{"compound": "Sr₂SnO₄", "space_group": "Cmce", "system": "substitutional gallium impurity at the tin site, 1 in 4", "method": "HSE06", "substitution energy [eV]": 1.98}
{"compound": "MnFe₂Co₉", "space_group": "P4/mmm", "method": "rVV10", "density of states within about 0.4 eV of the Fermi level [states/eV per atom]": 1.274, "spin polarisation near the Fermi level [%]": -35.91, "largest spin moment on one atom [μB]": 2.505}
{"compound": "(010) BaHfSe₃ surface", "space_group": "Cmcm", "system": "10.7 Å film", "method": "optB88-vdW", "ionization potential [eV]": 4.31}
{"compound": "Ca₂Al₂Se₅", "space_group": "P3̄m1", "system": "substitutional zinc impurity at the aluminum site, 1 in 8", "method": "HSE06+D3(BJ)", "remark": "doubtful: it includes the strain energy of another functional's geometry", "substitution energy [eV]": 1.58}